Calculated properties

Crystal; Space group; Case; Theory; Remark; Result
gaseous Ir(Me-amd)(CO)2; -; Me-amd: N,N'-dimethylacetamidinato; PBE0-D3(BJ); -; "dipole moment 5.13 D; HOMO energy -5.95 eV; calculated HOMO-LUMO gap 4.58 eV; zero-point energy 392.1 kJ/mol; standard entropy at 298 K 492 J/(mol K); harmonic wavenumber of the strongest infrared band 2081 cm-1"
β-Ga2O3 (C2/m) with 8.33% La occupancy of the Ga sublattice (N_La = 3.2×10²¹ cm⁻³); -; uncharged dopants in a regular array, each next to 6 oxygen atoms, r2SCAN lattice as before doping, SOC ignored; HSE06 on r2SCAN geometries; not checked against measurements; "band velocity relative to the undoped band's (corrected for the array's band folding, conduction band, at the level that one electron per dopant would reach) 1; spectral weight kept by the unfolded band (conduction band, at the level that one electron per dopant would reach) 81 %; share of the band on La (conduction band, at the level that one electron per dopant would reach) 1.6 %; share of the band on the replaced atom before doping (conduction band, at the level that one electron per dopant would reach) 4.1 %"
bare (-111)-oriented monoclinic ZrO2 surface; -; ordered monolayer of the phosphonic acid C6H7O3P (R-PO(OH)2 → RPO3H* + H*, R = phenyl, H* on a surface anion), 2-molecule cell, 4.51 molecules/nm²; optB88-vdW on rev-vdW-DF2 geometries; "this kind of calculation missed its lab check; such changes were mostly too negative"; change in work function on coating (the step in the vacuum level, with no band bending) -1.27 eV
Mo; Im-3m; F-O pair (F off-centre on a vacant Mo site and interstitial O), 108-site supercell; RPBE on rescaled r2SCAN geometries; "not checked against measurements; may include binding to the vacancy beside F; the interaction reaches far, so further shells and periodic images may matter; only an order of magnitude, with no vibrational entropy"; "log10 of the equilibrium pairing constant (the pairs' concentration over the product of the lone atoms', all per host atom, in dilute solution at 100 °C) 32.8; log10 of the equilibrium pairing constant (the pairs' concentration over the product of the lone atoms', all per host atom, in dilute solution at 400 °C) 17.9"
IrF6 (g) + 3 CH3CH2I (g) = Ir (s) + 3 C2H2 (g) + 6 HF (g) + 3 HI (g); -; -; ωB97M-V with measured sublimation enthalpies; this method missed its lab check; reaction enthalpy at 298 K 1.09 eV
CaCu2Si2; I4/mmm; (101) top surface, current in that plane and perpendicular to [010], single crystal with fully diffuse surfaces; r2SCAN + a Boltzmann size-effect model; "not checked against measurements; its bulk resistivity comes from a calculation that missed its lab check"; "thin-film resistivity at 295 K (5 nm thick) 16.2 μΩ cm; thin-film resistivity at 295 K (10 nm thick) 11.9 μΩ cm; thin-film resistivity at 295 K (20 nm thick) 9.56 μΩ cm"
gaseous Zn(NMe2)2⁺; -; doublet, cation of: bis(dimethylamido)zinc; ωB97X-D3(BJ); -; "shortest Zn-N distance (center to ligand) 1.770 Å; longest Zn-N distance (center to ligand) 1.880 Å; N-Zn-N angle 180 degrees"
amorphous multicomponent oxide with In, Ga and Zn cations in a mole ratio of 3:2:1; -; In atom (bonded to 5 O at 2.06 to 2.30 Å), defect-free, melt-quenched sample 1; HSE06 on r2SCAN geometries; "such values missed their lab check, which had only other elements; a learned potential made the glass"; quadrupole coupling C_Q of ¹¹⁵In -162 MHz
wurtzite BeO with Mg on 4.17% of the cation sites; -; stress-free, one quasi-random Be46Mg2O48 cell, single domain; DFT-HSE06; not checked against measurements; "piezoelectric constant e33 0.43 C/m²; piezoelectric constant e31 -0.22 C/m²; piezoelectric constant e15 -0.07 C/m²; piezoelectric constant e31,f of a clamped film -0.32 C/m²"
amorphous SiO2 with 4.1 OH per nm²; -; "HfCl4 adsorbed on a full inhibitor layer of methanesulfonic acid (bound by MeSO3H + OH* → CH3SO3* + H2O; 3.4 per nm²), less one molecule per cell,, 1.45 nm² cell"; transition-state theory on HSE06-D3(BJ)//r2SCAN+rVV10; "not checked against measurements; one patch of a glass that a learned potential made; the slab has a lower form; with estimated vibrations"; "Arrhenius activation energy of molecular desorption (250 °C) 1.26 eV; log10 of the rate constant of molecular desorption in s⁻¹ (150 °C) 2.9; log10 of the rate constant of molecular desorption in s⁻¹ (250 °C) 5.8; log10 of the rate constant of molecular desorption in s⁻¹ (350 °C) 7.7"
amorphous multicomponent oxide with In, Ga and Zn cations in a mole ratio of 3:1:2; -; "In atom (bonded to 5 O; to 6 O without the defect; 3.63 Å from the defect) at interstitial H (charge -1; as a hydroxyl; nearest metals Zn at 2.2 Å, In at 2.4 Å, In at 2.6 Å, In at 2.7 Å and Ga at 3.0 Å)"; HSE06 on r2SCAN geometries; "such values missed their lab check, which had only other elements; a learned potential made the glass; metals trap two of the electrons, and in HSE06 such forms are almost never as stable as charge +1"; quadrupole coupling C_Q of ¹¹⁵In -202 MHz
transition state (MoCl5 + Si(OCH3)(OSiH3)3 → Mo(OSi(OSiH3)3)Cl4 + CH3Cl, gas phase); -; "doublet path; second reactant: a molecular model of a methoxy group; surface modeled: silica"; ωB97X-D3(BJ); -; "magnitude of the imaginary frequency 602 cm-1; total Hirshfeld charge on the first reactant's atoms -0.15 e; net spin population on the first reactant's atoms 0.98"
first transition state in the aqueous cleavage of the Si-Si bond of Si(BH3⁻)(SiH3)(OH)-SiH3 (a cluster model of silicon with boron) by HF2⁻; -; "3 further explicit waters, etchant at 1 mol/L, direct path with no adduct; at this point: Si-F forms and Si-Si breaks"; B3LYP-D4/C-PCM; continuum solvation is poor at so high a charge; "Si-Si distance (bond to the leaving group) 3.176 Å; magnitude of the imaginary frequency 74 cm-1; Si-F distance (forming bond) 1.743 Å; angle between the forming bond and the bond to the leaving group 170 degrees"
wurtzite GaN with 16.7% B on the cation sublattice; -; (0001)-oriented film at -1% epitaxial strain, biaxial, one Ga40B8N48 special quasirandom structure, uniform switching through the hexagonal layered (h-BN-type) phase; DFT (LDA); "the same calculation in r2SCAN+rVV10 missed its lab check; real films switch at far lower fields"; "intrinsic coercive field from the path's steepest slope (forward) 43.6 MV/cm; intrinsic coercive field from the path's steepest slope (backward) 42.3 MV/cm"
iPrOH adsorbed on bare TiN(100); -; adsorbed without dissociation, 0.86/nm²; r2SCAN+rVV10; this method missed its lab check; adsorption energy (negative if bound) -0.94 eV
Σ7 (21-30)[0001] symmetric tilt grain boundary in hcp Os; -; -; RPBE; not checked against measurements; work of separation 5.31 J/m²